Computed values

monoclinic TiTeSe (space group P2/m) was studied in r2SCAN+rVV10, where its ρλ product along the least favorable axis equals 161 ×10⁻¹⁶ Ω m².
orthorhombic La4IrSn8 (space group Pmm2) was studied in DFT-r2SCAN, where its ρλ product along the least favorable axis equals 98.6 ×10⁻¹⁶ Ω m².
hexagonal SrRh (space group P6_3/mmc) was studied in DFT-r2SCAN, where its ρλ product along the least favorable axis equals 132 ×10⁻¹⁶ Ω m².
Within DFT-r2SCAN, tetragonal Sc4Ir3Zn (space group I4/mmm) is found to have a ρλ product along the least favorable axis of 19.6 ×10⁻¹⁶ Ω m².
tetragonal Ta2NbW5 (space group I4/mmm) was studied in DFT-r2SCAN, where its ρλ product along the least favorable axis equals 11.2 ×10⁻¹⁶ Ω m².
Within DFT-r2SCAN, rhombohedral Rb2Al(IO3)6 (space group R-3) is found to have a ρλ product along the least favorable axis of 218 ×10⁻¹⁶ Ω m² and a charge-current spin polarization P_j of -56 %.
SrAu3Sb2 (space group P-1) was studied in r2SCAN+rVV10, where its ρλ product along the least favorable axis equals 119 ×10⁻¹⁶ Ω m².
hexagonal Zr4C2AsS (space group P-6m2) was studied in DFT-r2SCAN, where its ρλ product along the least favorable axis equals 49.3 ×10⁻¹⁶ Ω m².
orthorhombic Ca2Pd2Hg (space group Immm) was studied in DFT-r2SCAN, where its ρλ product along the least favorable axis equals 19.7 ×10⁻¹⁶ Ω m².
Within DFT-r2SCAN, orthorhombic BaAu3In3 (space group Pmmn) is found to have a ρλ product along the least favorable axis of 27.8 ×10⁻¹⁶ Ω m².
Within DFT-r2SCAN, Au5Ga (space group P21/m) is found to have a ρλ product along the least favorable axis of 15.5 ×10⁻¹⁶ Ω m².
monoclinic Ag3Se2 (space group C2/m) was studied in DFT-r2SCAN, where its ρλ product along the least favorable axis equals 23.7 ×10⁻¹⁶ Ω m².